Formula; Symmetry; Case; Method; Remark; Result
trigonal SrMn2F6; #162; -; PBEsol; doubtful; hole mass (harmonic mean over directions) 5.489 m_e
monoclinic ordered ZnSiP0.5Sb1.5; #5; -; HSE06; -; hole mass (harmonic mean over directions) 0.172 m_e
rhombohedral Cs6BiSbTe6; #160; -; r²SCAN; -; "hole mass (harmonic mean over directions) 1.299 m_e; energy of mixing from Cs3SbTe3 and Cs3BiTe3 in the R3m structure 0.534 meV/atom"
orthorhombic Ca2SnSe4; #55; -; r2SCAN+SOC; doubtful; hole mass (harmonic mean over directions) 0.944 m_e
triclinic ordered MgAs0.75P1.25; #1; -; PBEsol; -; "hole mass (harmonic mean over directions) 0.828 m_e; shear modulus (Hill average) 19.28 GPa; Young's modulus (Hill average) 51.45 GPa; highest zone-centre vibration of the computed cell 457.6 cm⁻¹; energy of mixing from MgP2 and MgAs2 in the Pna21 structure 18.84 meV/atom; Poisson's ratio (Hill average) 0.334"
At2Br; C2; sheet, 4 layers; HSE06+D3(BJ); doubtful; hole mass (harmonic mean over directions) 1.179 m_e
rhombohedral ordered Hg0.4Zn0.6Se0.4Te0.6; #160; -; r²SCAN; -; hole mass (harmonic mean over directions) 0.102 m_e
K2MgGeS4; C2; -; HISS+SOC; doubtful; hole mass (harmonic mean over directions) 1.059 m_e
monoclinic ordered La2Si0.5Ge0.5Br2; #10; -; r2SCAN+D3(BJ); doubtful; hole mass (harmonic mean over directions) 0.913 m_e
cubic strontium hexafluorogermanate (SrGeF6); #225; -; N12; doubtful; hole mass (harmonic mean over directions) 7.272 m_e
triclinic CsRbAgAuSSe; #1; -; HSE06; doubtful: two programs disagree under PBEsol; hole mass (harmonic mean over directions) 0.885 m_e
monoclinic ordered ZrSnS3.5Se0.5; #6; two-dimensional crystal, 1L; r2SCAN+rVV10; -; hole mass (harmonic mean over directions) 0.401 m_e
monoclinic strontium pyrovanadate (Sr2V2O7); #12; -; r²SCAN; -; hole mass (harmonic mean over directions) 2.932 m_e
monoclinic CdN6; #5; -; SOGGA; doubtful; hole mass (harmonic mean over directions) 2.477 m_e
cubic CaTiIrGa; #216; -; TM; -; hole mass (harmonic mean over directions) 1.078 m_e
orthorhombic Rb2ZrSb2; #72; -; PBEsol; -; "hole mass (harmonic mean over directions) 0.313 m_e; shear modulus (Hill average) 5.62 GPa; Young's modulus (Hill average) 15.18 GPa; highest zone-centre vibration of the computed cell 247.4 cm⁻¹; Poisson's ratio (Hill average) 0.351; longitudinal speed of sound in a polycrystal 2.482 km/s"
K2Na2ThO4; C2/m; -; r²SCAN; doubtful; hole mass (harmonic mean over directions) 3.782 m_e
Cu2CdSiS2Te2; Fmm2; -; PBEsol; -; hole mass (harmonic mean over directions) 0.443 m_e
monoclinic Cd2HgSSeTe; #5; -; MS2; doubtful: the gap is so narrow that the bands may be inverted; hole mass (harmonic mean over directions) 0.102 m_e
orthorhombic Rb2Cu2HfTe4; #21; -; PBEsol; -; "hole mass (harmonic mean over directions) 0.657 m_e; shear modulus (Hill average) 15.22 GPa; Young's modulus (Hill average) 38.20 GPa; Poisson's ratio (Hill average) 0.255; longitudinal speed of sound in a polycrystal 2.785 km/s; transverse speed of sound in a polycrystal 1.596 km/s"
KBaHgBi; F-43m; -; r²SCAN; -; hole mass (harmonic mean over directions) 0.410 m_e
GaAl4N5; I4/m; -; PBEsol; doubtful; hole mass (harmonic mean over directions) 0.583 m_e
MgHg2ZnTe4; R3m; -; HLE16; -; hole mass (harmonic mean over directions) 0.204 m_e
monoclinic ordered MoSSe0.5Te0.5; #8; two-dimensional crystal, 2 ML; LDA; -; hole mass (harmonic mean over directions) 2.059 m_e